Within PET-OMat-S (machine-learned potential), In2AsSb (space group Pmn2_1) is found to have a volume of 33.0 Å³ per atom.

CuPt-ordered Ga2AsSb (space group R3m) was studied in DFT-PBEsol, where its formation energy equals -0.18 eV per atom.

orthorhombic RbH2PO4 (space group Fdd2) was studied in PBE+D3(BJ) (remark: doubtful: it includes the strain energy of another functional's geometry), where its energy relative to the P21/c structure equals -5.61 meV/atom.

Within optB88-vdW, the zirconium hafnium nitride ZrHfN2 (space group P4/mmm) is found to have a volume of 12.0 Å³ per atom.